reaction Al(CH3)* → Al* + CH3* on Al/Ni-terminated NiAl(110) precovered with 12.8 Al per nm², 0.94 nm² surface supercell | harmonic transition-state theory on optB88-vdW//rev-vdW-DF2 (remark: the same calculation in rev-vdW-DF2 missed its lab check on clean surfaces' barriers) | decadic logarithm of the forward rate coefficient in s⁻¹ at 200 °C: 5.2 | decadic logarithm of the forward rate coefficient in s⁻¹ at 300 °C: 6.4 | decadic logarithm of the forward rate coefficient in s⁻¹ at 400 °C: 7.2
reaction cyclo[C(CH2CH3)(SiCl3)CHCHCHCH]* → (EtCp)* + SiCl3* on Ni/Si-terminated NiSi(010) (axes b < a < c) | harmonic transition-state theory on optB88-vdW//rev-vdW-DF2 (remark: the same calculation in rev-vdW-DF2 missed its lab check on barriers; the barrier may be too low, as DFT didn't follow the whole path) | decadic logarithm of the forward rate coefficient in s⁻¹ at 200 °C: -3.4 | decadic logarithm of the forward rate coefficient in s⁻¹ at 300 °C: -0.2 | decadic logarithm of the forward rate coefficient in s⁻¹ at 400 °C: 2.0 | log10(k$_{rev}$/s⁻¹) at 300 °C, per site at unit coverages: -7.7 | reactive sticking coefficient at 300 °C (log10): -2.1
the reaction AlH3I* → AlH2I* + H* on Al-terminated γ-TiAl(110) | harmonic transition-state theory on rev-vdW-DF2 (remark: this method missed its lab check on barriers; a bond is so stretched that an adsorbate may be little more than its pieces) | decadic logarithm of the forward rate coefficient in s⁻¹ at 200 °C: 12.3 | decadic logarithm of the forward rate coefficient in s⁻¹ at 300 °C: 12.4 | decadic logarithm of the forward rate coefficient in s⁻¹ at 400 °C: 12.5 | log10(k$_{rev}$/s⁻¹) at 300 °C, per site at unit coverages: 9.9
the reaction AlH(CH3)2F* → Al(CH3)2F* + H* on Al-terminated RuAl(100) precovered with 13.0 F per nm², 1.07 nm² cell | harmonic transition-state theory on rev-vdW-DF2 (remark: this method missed its lab check on clean surfaces' barriers; the surface itself rearranges; the layer rearranges into a higher form than its reference, and a lower one may exist; no saddle, and the path may rise further) | decadic logarithm of the forward rate coefficient in s⁻¹ at 200 °C: 6.6 | decadic logarithm of the forward rate coefficient in s⁻¹ at 300 °C: 7.8 | decadic logarithm of the forward rate coefficient in s⁻¹ at 400 °C: 8.6